Simulation summary

Formula  Space group  Theory  Magnetic moment per atom [μB/atom]  expt.
Cs₄CoO₄  I4̄  PBE  0.00  -
SrLaCuO₄  I4mm  HSE06  0.00  -
Cs₂PdS₂  Immm  r²SCAN+rVV10  0.00  -
Ge₂MoCl₇  P3  r²SCAN+D4  0.00  -
LaBiOSe₂  P4/nmm  r²SCANh  0.00  -
Li₂Ir  P3̄m1  r²SCAN  0.00  -
Cs₂CoMnF₆  Fm3̄m  r²SCAN+rVV10  0.20  Cs2CoMnF6 (12R, R-3m): saturation moment per atom = 0.199 μB
AgMnF₃  I4/mcm  r²SCAN+U  0.00  -
K₂Pb₂O₃  I2₁3  r²SCAN  0.00  -
LiGdSi  P6̄2m  r²SCAN  0.78  -
Al₃CrO₆  R32  r²SCAN+U  0.00  -
LiBeAlF6  P312  r²SCAN  0.00  -
Hf₅CoIn₂  I4/mcm  r²SCAN  0.05  -
BiAuF6  C2/c  r²SCAN  0.00  -
FePdCu  P3m1  r²SCAN  1.15  -
SnF₂  C2/c  HSE06+D3  0.00  -
SrMgSb₂  Imm2  r²SCAN  0.00  -
RbAcMg₂S₄  R3̄m  r²SCAN+rVV10  0.00  -
Gd₄W₄Os₁₁  R3̄m  r²SCAN  1.44  -
MgZrCl₆  P3̄1m  PBE  0.00  -
Na₄BaO₃  P3m1  r²SCAN  0.00  -
LiFeS2  P1  r²SCAN  0.00  -
MnRu2Ga2Ge2  I41  r²SCAN  0.00  -
Ca₁₂Ni₂Pb₃  I4/mmm  r²SCAN  0.00  -
Ti2VCl6  C2/m  r²SCAN+U+rVV10  0.00  -
K₂Cd₃Bi₄  Cmce  r²SCAN  0.00  -
Ga₄B₉N₉Se₄  R3̄m  r²SCAN+rVV10  0.00  -
Ag₂SeO₄  Fddd  r²SCAN+rVV10  0.00  -
Rb₂CrAgH₆  P3̄m1  r²SCAN  0.00  -
KTlCl₄  I4₁/a  PBE  0.00  -
Li₆Rh₂ZnGe  Amm2  PBE  0.00  -
CsInSnS₄  P1̄  PBE  0.00  -